DFT (PBEsol) run on Ta4Al3 (P6/mmm), neutral tantalum on the aluminum site, 28-atom cell finished: density of states within about 0.4 eV of the Fermi energy = 0.698 states/eV per atom
HISS run on (100)-oriented SrMg2InSn surface (I4mm), 4.7 Å film finished: work function = 3.48 eV
HSE06 hybrid DFT run on NbV6Mo2, (001) surface slab, about 9 Å thick (on the ordered crystal's own axes), with Ta for the outermost V finished: density of states within about 0.2 eV of the Fermi energy = 0.976 states/eV per atom
HISS run on FePt2 (I41/amd), (001) surface, 11.5 Å film finished: work function = 4.97 eV
r2SCAN+SOC run on FrNa2Cu3P2 (R-3m), Ba substituting for Fr, 1 in 4 (remark: doubtful: it includes the strain energy of another functional's geometry) finished: substitutional energy = -0.48 eV
r2SCAN meta-GGA run on ordered ZnS0.5Se0.5 (Cm), neutral sulfur vacancy (site 2 of 3), 36-atom cell, from the pure elements finished: E_f = 4.10 eV
optB88-vdW run on (100)-oriented CoPdP surface (P4/nmm), 7.1 Å film (remark: doubtful) finished: density of states within about 0.2 eV of the Fermi energy = 0.567 states/eV per atom
DFT (PBEsol) run on CrPd8 (I4/mmm) finished: mean atomic volume = 14.3 Å^3/atom
DFT (PBEsol) run on (11-20)-oriented PtAg3 surface (R-3m), 8.4 Å film finished: work function = 4.43 eV
DFT (PBEsol) run on Y2C electride, neutral carbon vacancy, 36-atom cell finished: density of states within about 0.4 eV of the Fermi energy = 0.872 states/eV per atom
SOGGA run on SrPb3S4 (Cmmm), neutral strontium vacancy, 32-atom cell finished: calculated largest energy gap near the Fermi level = 0.705 eV, calculated HOMO-LUMO energy gap ΔE_HL = 0.000 eV
HSE06 hybrid DFT run on Sn4HgSe5 (C2/m) finished: calculated band gap E_g = 0.00 eV
r2SCAN meta-GGA run on (010)-oriented ordered GaP0.2As0.4Sb0.4 surface (Cm), 8.2 Å film finished: surface formation energy = 0.63 J/m²
r2SCAN+D3(BJ)-ATM run on BaCuO2 (P3_121), neutral copper vacancy, 36-atom cell finished: density of states within about 0.4 eV of the Fermi energy = 0.472 states/eV per atom
r2SCAN meta-GGA run on (100)-oriented SnGe2 surface (C2/m), 18.9 Å film, hydrogen-capped finished: EA = 4.13 eV
r2SCAN meta-GGA run on CaPd4Ga6 (P-6m2), aluminum incorporated on the gallium sublattice (11-fold site), 16.7% Al finished: cell parameter a = 7.342 Å, c lattice constant = 3.986 Å, mean dopant–neighbour distance over the 11 closest atoms = 2.796 Å, change in cell volume per atom = -0.495 %